First-principles data

[DFT (PBEsol)] Ni4AuCuSn2 in R-3m: volumetric mass density = 11.23 g/cm3, average distance from each atom to its closest neighbor = 2.536 Å, unit-cell edge length a = 4.235 Å, average nearest-neighbor distance at the 14-coordinate Au site = 2.805 Å
[DFT (PBE)] LiCdC₁₂ in P6/mmm (remark: doubtful): volume per atom = 14 Å³ per atom
[EAM (force field)] Fe₆PtPd₅ in P4/mmm: G_VRH = 55.90 GPa, aggregate Young's modulus Y (VRH) = 151.9 GPa, single-crystal elastic constant C11 = 276.5 GPa, single-crystal elastic constant C12 = 110.0 GPa, single-crystal elastic constant C13 = 161.7 GPa, single-crystal elastic constant C33 = 202.2 GPa
[DFT (PBE)] NbWSn₂S₈ in P3m1, P = 6 GPa: computed electronic band gap = 0.0 eV
[HSE06+D3(BJ)] TiSiC₂ in P3m1, +2% biaxial strain parallel to (0001), zero out-of-plane strain: computed electronic band gap = 2.0 eV
[MACE-MPA-0 (machine-learned potential)] SrZnAl₂As in P3m1: single-crystal elastic constant C44 = 5.74 GPa, Hill-averaged Poisson ratio = 0.399, longitudinal sound velocity vl (polycrystalline) = 3.609 km/s, isotropic aggregate VS = 1.480 km/s, elastic Debye temperature θD = 174.0 K
[rSCAN] KLaHfTiO₆ in F-43m, P = 2 GPa: computed electronic band gap = 2.9 eV
[WC] ScInN₂ in P4/mmm, +1.12% shear deformation between [100] and [001]: strain energy per atom = 0.605 meV atom⁻¹, tangential stress = 1.446 GPa
[rigid-ion Morse (force field)] Ba₂TiSnO₆ in P4/mmm, under uniaxial strain of +3% in the [100] direction, other dimensions fixed: strain energy per atom = 10.47 meV atom⁻¹, uniaxial normal stress (compression negative) = 8.050 GPa
[revPBE+D3(BJ)] GeSiO4 in I41md, -1% uniaxial strain along [110]: hole effective mass mh* harmonically averaged over directions = 1.347 mₑ
[DFT (PBE)] Zn₂TiGeO₆ in R3: volume per atom = 11 Å³ per atom
[DFT-LDA] AgCuO₄ in Amm2 (remark: doubtful: it includes the strain energy of another functional's geometry): formation enthalpy = -0.1 eV per atom
[MACE-MPA-0 (machine-learned potential)] RuFe2Ni in P4/mmm, at 20 GPa: volume per atom = 11 Å³ per atom
[DFT (PBE)] Sn₃Ge₃Si₄ in Imm2, ε_biax = +1.5% in the (001) plane: density of electronic states g(E) within roughly 0.2 eV on either side of the Fermi level = 0.081 states/eV per atom, strain energy per atom = 3.443 meV atom⁻¹, half-trace of the in-plane stress tensor (compression negative) = 1.491 GPa
[Tersoff (force field)] SiGe in I-4m2, +2% uniaxial deformation along [110]: lowest q = 0 optical phonon frequency ν_opt (minus sign if imaginary) = 142.8 cm^-1
[PET-OMat-S (machine-learned potential)] Zr₂TaTiSi₄ in Pm, under uniaxial strain of +3% in the [100] direction, other dimensions fixed: strain energy per atom = 13.05 meV atom⁻¹, uniaxial normal stress (compression negative) = 8.095 GPa